Computed values

Task: estimate the optB88-vdW result for a (10-10)-oriented surface of Al₆Cu₂Ru (P-3m1) (10.5 Å thick layer).
Answer: work function φ 4.5 eV

Task: estimate the r2SCAN result for a sheet of MoTaS₃Se (Cm) (2L) (remark: doubtful).
Answer: work function φ 5.9 eV

Q: What does LDA give for a (001) film of Sc₃GeS₂ (~11 Å slab cut parallel to the {110} planes of the cubic parent structure)?
A: The work function φ is 3.1 eV.

Q: What does HSE06 give for a (10-10)-oriented surface of CuMg₅ (P-62m) (4.6 Å thick layer) (remark: doubtful)?
A: The work function φ is 3.5 eV.

Task: estimate the r2SCAN+SOC result for a (100)-oriented surface of PdRuLaSi₂ (I-4m2) (10.3 Å thick layer).
Answer: work function φ 4.0 eV

Q: What does HSE06 give for a (10-10)-oriented surface of IrLa (P6₃/mmc) (3.8 Å thick layer)?
A: The work function φ is 2.2 eV.

Q: What does TM give for a (100)-oriented surface of Ga₄InAs₂Sb₃ (I-4m2) (6.4 Å thick layer) (remark: doubtful)?
A: The work function φ is 4.6 eV.

Q: What does r2SCAN+rVV10 give for a (111)-oriented surface of Ga₂Sc₆N (Fm-3m) (10.0 Å thick layer) (remark: doubtful: the smearing may have much effect on the result)?
A: The work function φ is 3.9 eV.

Task: estimate the HSEsol result for a (110)-oriented surface of ordered NiGa₀.₈Al₀.₂ (P4/mmm) (6.1 Å thick layer).
Answer: work function φ 4.9 eV

Task: estimate the HSE12s result for a (100)-oriented surface of Ni₂SrSi (Pmmn) (4.0 Å thick layer).
Answer: work function φ 3.2 eV

Q: What does r2SCAN give for the (110) surface of HfTiAuCu (P4mm) (4.6 Å film)?
A: The work function φ is 4.3 eV.

Q: What does r2SCAN give for a (100)-oriented surface of Au₅Hf (C2/m) (4.4 Å thick layer)?
A: The work function φ is 4.8 eV.

Q: What does LDA give for a (100)-oriented surface of ZnAu₂MgBa (I-4m2) (4.3 Å thick layer)?
A: The work function φ is 2.5 eV.

Q: What does PBEsol give for a Br-for-S substitution (site 1 of 5) in a sheet of Mo₂TiS₅Se (1-in-15 replacement) (remark: doubtful)?
A: The work function φ is 5.6 eV.

Task: estimate the HSE06 result for a (0001) film of TiGe₂ (~11 Å thick).
Answer: work function φ 4.0 eV

Q: What does r2SCAN give for the (10-11) surface of Cu5Al2 (R-3m) (11.5 Å film) (remark: doubtful: a label or description may not fit the structure that was computed)?
A: The work function φ is 4.3 eV.

Q: What does r2SCAN+SOC give for Sb substituting for Bi (11-fold site) in a sheet of CuBi (1 in 16)?
A: The work function φ is 3.8 eV.

Task: estimate the vdW-DF-C09 result for the (101) surface of Ti2Ru3Ga (P4/mmm) (11.5 Å film).
Answer: work function φ 3.4 eV

Task: estimate the r2SCAN result for a (110)-oriented surface of AgRhSr₄ (C2/c) (14.3 Å thick layer).
Answer: work function φ 2.8 eV

Q: What does PBEsol give for a (11-20)-oriented surface of U₂AsN₂ (P-3m1) (5.7 Å thick layer)?
A: The work function φ is 3.0 eV.

Task: estimate the PBEsol result for a (110)-oriented surface of Co₂NbMg (Fm-3m) (6.3 Å thick layer).
Answer: work function φ 4.3 eV

Q: What does BEEF-vdW give for the (100) surface of CaAuInGa (C2/m) (10.4 Å film)?
A: The work function φ is 3.4 eV.

Q: What does HSE06 give for a (0001)-oriented surface of Mo₃Ta₂ (R-3m) (9.3 Å thick layer)?
A: The work function φ is 3.7 eV.

Task: estimate the LDA result for a (100)-oriented surface of Ir₄Ru₅ (I4/mmm) (8.0 Å thick layer).
Answer: work function φ 4.4 eV